Calculated properties

We ran DFT (PBEsol) on the point defect Si<sub>Sb</sub> (site 1 of 2) in tetragonal ordered Cs<sub>0.5</sub>Rb<sub>0.5</sub>CdSb (space group P4mm) (1 in 8) and found that its substitution energy is 1.54 eV.